Calculated properties

Crystal  Symmetry  Case  Functional  Remark  Effective mass of electrons [m_e]
CaMgAgInSe<sub>4</sub>  I-4  -  N12  -  0.18
monoclinic Bi2SSeTe  P21/m  -  r²SCAN+D3(BJ)  -  0.16
Ga<sub>3</sub>Al<sub>2</sub>B<sub>3</sub>P<sub>8</sub>  P222  -  PBEsol  -  0.39
BaLaNO  R3m  -  HSE06  -  0.61
Cs<sub>6</sub>AgAu<sub>3</sub>I<sub>2</sub>  C2  -  PBEsol  doubtful  0.82
B2NP  P-4m2  -  TPSS  -  0.33
LiAgCuTaTe<sub>4</sub>  P222  -  MS1  -  0.96
Sr<sub>2</sub>CaI<sub>6</sub>  C2/m  -  LDA  doubtful  0.68
ordered Ga<sub>0.6</sub>Al<sub>0.4</sub>As<sub>0.6</sub>P<sub>0.2</sub>Sb<sub>0.2</sub>  C2  -  r2SCAN  -  0.11
K3RbCl8F4  I4/mmm  -  HSE06  -  0.62
In<sub>2</sub>Al<sub>3</sub>GaP<sub>4</sub>As<sub>2</sub>  C2  -  LDA  -  0.10
K2SeSO8  P1  -  r2SCAN  -  2.93
FrNa<sub>2</sub>SbS<sub>4</sub>  I-42m  -  r2SCAN  doubtful  0.53
CaCu3Si4O12  Im-3  -  r²SCAN+rVV10  -  7.72
K<sub>2</sub>YO<sub>6</sub>I  Fm-3m  -  r2SCAN  -  0.55
Sn<sub>3</sub>PtS<sub>8</sub>  P-3m1  -  rVV10  doubtful  0.91
ordered AlAs<sub>0.5</sub>Sb<sub>0.5</sub>  P3m1  -  r2SCAN  -  0.22
SiGeC2  Pmn21  -  LDA  -  0.36
PbAt2  P63mc  sheet, 4 layers  HSE06  -  0.18
LiScI<sub>4</sub>  C2/m  -  TM  doubtful  1.24
monoclinic ordered LiAlSe1.5S0.5  C2  -  BEEF-vdW  -  0.32
ordered Ba<sub>0.5</sub>Sr<sub>0.25</sub>Ca<sub>0.25</sub>TiO<sub>3</sub>  I4mm  -  PBEsol  doubtful  0.58
SrHOBr  P6<sub>3</sub>mc  -  PBEsol  -  0.34
ordered Ga<sub>0.8</sub>Al<sub>0.2</sub>Sb  I-4  -  WC  -  0.02